Simulation summary

At the B2GP-PLYP-D3(BJ)//ωB97X-D3(BJ) level, the gas-phase dissociative ionization e⁻ + SiMe3(StBu) → SiMe3⁺ + StBu + 2 e⁻ (remark: not checked against measurements) shows a reaction threshold energy from thermochemistry at 0 K of 9.97 eV. According to B2GP-PLYP-D3(BJ)//ωB97X-D3(BJ), the gas-phase dissociative electron attachment e⁻ + SeMeBr → SeMe + Br⁻ (remark: not checked against measurements) has a reaction threshold energy from thermochemistry at 0 K of -1.11 eV. At the r2SCAN-D4//ωB97X-D3(BJ) level, the gas-phase ion-pair formation e⁻ + InMe2(PH3) → InMe2⁻ + PH3⁺ + e⁻ (remark: not checked against measurements) shows a reaction threshold energy from thermochemistry at 0 K of 8.79 eV. At the ωB97M-V//ωB97X-D3(BJ) level, the O⁻ + O2⁺ ion-pair channel of gas-phase O3 under electron impact (parent molecule: ozone) (remark: not checked against measurements; spin-contaminated) shows a reaction threshold energy from thermochemistry at 0 K of 11.46 eV. At the CCSD(T)//ωB97X-D3(BJ) level, the formation of the weakly bound complex GaH3⁺ plus free PH3 and 2 outgoing electrons by electron impact on gas-phase GaH3(PH3) (remark: not checked against measurements) shows a reaction threshold energy from thermochemistry at 0 K of 10.75 eV. At the r2SCAN-D4//ωB97X-D3(BJ) level, the gas-phase dissociative ionization e⁻ + RhCp(SMe2) → Rh(SMe2) + Cp⁺ + 2 e⁻ (remark: not checked against measurements; a ground state's spin is unsure) shows a reaction threshold energy from thermochemistry at 0 K of 11.45 eV. At the r2SCAN-D4//ωB97X-D3(BJ) level, the gas-phase dissociative electron attachment e⁻ + TiF4(NMe3) → TiF3(NMe3) + F⁻ (remark: not checked against measurements) shows a reaction threshold energy from thermochemistry at 0 K of 2.57 eV. According to ωB97M-V//ωB97X-D3(BJ), the gas-phase ion-pair formation e⁻ + SnCl4(NHMe2) → SnCl4⁻ + HNMe2⁺ + e⁻ (remark: not checked against measurements) has a reaction threshold energy from thermochemistry at 0 K of 6.60 eV. According to ωB97M-V//ωB97X-D3(BJ), dissociative electron attachment to gas-phase Sc(SH)2 producing Sc(SH)⁻ and SH (remark: not checked against measurements) has a reaction threshold energy from thermochemistry at 0 K of 2.72 eV. At the r2SCAN-D4//ωB97X-D3(BJ) level, the gas-phase dissociative ionization e⁻ + CF3OCF=CF2 → CF3OCFCF⁺ + F + 2 e⁻ (parent molecule: perfluoro(methyl vinyl ether)) (remark: a ground state's spin is unsure) shows a reaction threshold energy from thermochemistry at 0 K of 14.53 eV. At the r2SCAN-D4//ωB97X-D3(BJ) level, the dissociative (e,2e) ionization of gas-phase LaCl3(NH3) to NH3⁺ and neutral LaCl3 (remark: not checked against measurements) shows a reaction threshold energy from thermochemistry at 0 K of 11.13 eV. According to B2GP-PLYP-D3(BJ)//ωB97X-D3(BJ), the gas-phase dissociative electron attachment e⁻ + YMeCl2 → YMeCl + Cl⁻ (remark: not checked against measurements) has a reaction threshold energy from thermochemistry at 0 K of 1.78 eV. According to PBE0-D3(BJ)//ωB97X-D3(BJ), the gas-phase dissociative electron attachment e⁻ + MoSCl3 → MoCl3⁻ + S (remark: not checked against measurements) has a reaction threshold energy from thermochemistry at 0 K of 1.56 eV. At the ωB97M-V//ωB97X-D3(BJ) level, the gas-phase ion-pair formation e⁻ + TiMe → Ti⁺ + CH3⁻ + e⁻ (remark: not checked against measurements; unsure, as CCSD(T) disagrees) shows a reaction threshold energy from thermochemistry at 0 K of 8.66 eV. At the r2SCAN-D4//ωB97X-D3(BJ) level, the I⁻ + SiF3⁺ ion-pair channel of gas-phase SiF3I under electron impact (remark: not checked against measurements) shows a reaction threshold energy from thermochemistry at 0 K of 9.54 eV. According to ωB97M-V//ωB97X-D3(BJ), the gas-phase dissociative electron attachment e⁻ + SnEtCl → SnCl⁻ + C2H5 (remark: not checked against measurements) has a reaction threshold energy from thermochemistry at 0 K of 0.85 eV.